[r²SCAN] Rb3Sr(BO3)2 (space group P-3m1): mean Bader charge on rubidium atoms = 0.86 e, mean Bader charge on strontium atoms = 1.65 e, mean Bader charge on boron atoms = 2.40 e, mean Bader charge on oxygen atoms = -1.50 e
[r²SCAN] Na5NbO5 (space group C2/c): mean Bader charge on sodium atoms = 0.86 e, mean Bader charge on niobium atoms = 2.71 e, mean Bader charge on oxygen atoms = -1.40 e
[r²SCAN] FeCoPd4 (space group C2/m): mean Bader charge on iron atoms = 0.78 e, mean Bader charge on cobalt atoms = 0.47 e, mean Bader charge on palladium atoms = -0.31 e
[r2SCAN+rVV10] Cs4Ag6S5 (space group P31m): mean Bader charge on cesium atoms = 0.80 e, mean Bader charge on silver atoms = 0.19 e, mean Bader charge on sulfur atoms = -0.87 e
[r²SCAN] Ni5GaP2 (space group Immm): mean Bader charge on nickel atoms = 0.04 e, mean Bader charge on gallium atoms = 0.38 e, mean Bader charge on phosphorus atoms = -0.29 e
[r2SCAN+rVV10] Bi(SH)S (space group Pnma): mean Bader charge on bismuth atoms = 1.38 e, mean Bader charge on hydrogen atoms = 0.02 e, mean Bader charge on sulfur atoms = -0.70 e
[r2SCAN+rVV10] RbNa2YI6 (space group C2): mean Bader charge on rubidium atoms = 0.81 e, mean Bader charge on sodium atoms = 0.87 e, mean Bader charge on yttrium atoms = 1.99 e, mean Bader charge on iodine atoms = -0.76 e
[r²SCAN] Sc7As2Te2 (space group Imm2): mean Bader charge on scandium atoms = 1.12 e, mean Bader charge on arsenic atoms = -2.23 e, mean Bader charge on tellurium atoms = -1.70 e
[r²SCAN] Y8PdGa2 (space group C2/m): mean Bader charge on yttrium atoms = 0.97 e, mean Bader charge on palladium atoms = -2.80 e, mean Bader charge on gallium atoms = -2.47 e
[r2SCAN+rVV10] Cs2Sc2UTe6 (space group C2/m): mean Bader charge on cesium atoms = 0.78 e, mean Bader charge on scandium atoms = 1.71 e, mean Bader charge on uranium atoms = 1.80 e, mean Bader charge on tellurium atoms = -1.13 e
[r²SCAN] Sb2O3(TeO3)2 (space group P21/c): mean Bader charge on antimony atoms = 3.18 e, mean Bader charge on tellurium atoms = 2.47 e, mean Bader charge on oxygen atoms = -1.26 e
[r2SCAN+rVV10] Cs3RbHg2Cl8 (space group P-3m1): mean Bader charge on cesium atoms = 0.89 e, mean Bader charge on rubidium atoms = 0.84 e, mean Bader charge on mercury atoms = 0.88 e, mean Bader charge on chlorine atoms = -0.66 e